- amorphous Al2O3 with 7.2 OH per nm², full inhibitor layer of (3-aminopropyl)triethoxysilane (bound by APTES + OH* → SiC9H22NO3* + H2O), 1.11 nm² cell, 2.7 molecules per nm²: optB88-vdW//r2SCAN+rVV10 (remark: r2SCAN+rVV10 missed its lab check on layers' densities and losses; another form of the layer is likelier; one patch of a glass that a learned potential made; some protons have moved; the full layer is unfavourable at 200 °C and 100 Pa; the slab has a lower form) mean reaction energy per molecule -0.79 eV, reaction energy of putting back the most weakly held molecule -0.60 eV
- non-crystalline HfO2 with 6.7 surface OH groups per square nanometer, full inhibitor layer of butylphosphonic acid (bound by BuPO3H2 + OH* → PC4H10O3* + H2O), 1.19 nm² cell, 3.3 molecules per nm²: rev-vdW-DF2//r2SCAN+rVV10 (remark: r2SCAN+rVV10 missed its lab check on layers' densities and losses; one patch of a glass that a learned potential made; sensitive to the site; some protons have moved) mean reaction energy per molecule -1.60 eV, reaction energy of putting back the most weakly held molecule -1.25 eV
- bare copper(111), full inhibitor layer of bis(dimethylamino)dimethylsilane (bound by SiMe2(NMe2)2 → SiC6H17N2* + ½ H2), 1.48 nm² cell, 2.0 molecules per nm²: RPBE//r2SCAN+rVV10 (remark: r2SCAN+rVV10 missed its lab check on layers' densities and losses; the full layer is unfavourable at 200 °C and 100 Pa; this layer may not form) mean reaction energy per molecule 2.24 eV, reaction energy of putting back the most weakly held molecule 1.97 eV
- bare W(110), full inhibitor layer of hexanethiol (bound by HexSH → C6H13S* + ½ H2), 1.48 nm² cell, 6.1 molecules per nm²: optB88-vdW//r2SCAN+rVV10 (remark: r2SCAN+rVV10 missed its lab check on layers' densities and losses) mean reaction energy per molecule -2.66 eV, reaction energy of putting back the most weakly held molecule -2.75 eV